Calculated properties

| formula | symmetry | case | theory | lowest optical phonon frequency at Γ (imaginary shown as negative) [cm^-1] |
|---|---|---|---|---|
| ordered Si0.5Ge0.5 | R-3m | +2% biaxial strain in the (10-10) plane | DFT-LDA | 85.69 |
| MgSn4SeTe4 | I4mm | - | PET-MAD-S 1.6 (machine-learned potential) | -69.56 |
| SnCdS2 | P4/mmm | +3% uniaxial strain along [100] | r2SCAN meta-GGA | -37.59 |
| sulphur (S) | P3121 | - | GGA-PBE | 57.17 |
| boron arsenide (BAs) | P63/mmc | +4.5% uniaxial strain along [11-20], other dimensions held | DFT-LDA | 29.06 |
| In3Al2GaN6 | P31m | - | PET-OMat-S (machine-learned potential) | 126.1 |
| ordered ScIn0.5Al0.5O3 | P-6m2 | - | SevenNet-0 (machine-learned potential) | -118.1 |
| ordered In0.8Ga0.2P0.2As0.8 | I4mm | - | PET-OMat-S (machine-learned potential) | -60.03 |